DFT results

HfZrAsP (space group R3m)
functional: PET-OMat-S (machine-learned potential)
remark: without LO-TO splitting
maximum zone-center phonon frequency (no LO-TO splitting): 372 cm⁻¹

Sn2Be2SSe3 (space group P3m1)
functional: GGA-PBEsol
formation enthalpy: -0.5 eV per atom

W3Se2Te4 (space group P-6m2)
functional: HISS
calculated direct gap E_g,dir: 0.586 eV

Ba4Pb2BiAsSb2 (space group Pm)
functional: AM05
remark: doubtful: the gap is so narrow that the bands may be crossed or inverted
calculated direct gap E_g,dir: 0.179 eV

MgCd5S4Se2 (space group Cm)
functional: r²SCAN
lattice parameter a: 15.47 angstrom
b lattice parameter: 4.197 angstrom
cell length c: 9.981 angstrom
ρ: 4.634 g/cm^3
mean nearest-neighbour distance: 2.540 angstrom
conventional unit-cell parameter β: 105.2 °

LiRbS (space group P4_2/mmc)
functional: HSE06
calculated direct gap E_g,dir: 2.955 eV

BaBi2O6 (space group P-31m)
functional: LDA
mean atomic volume: 17 A^3/atom

RbHSe (space group P-1)
functional: GGA-PBEsol
average ε_∞: 3.203
n_∞ (orientational average): 1.790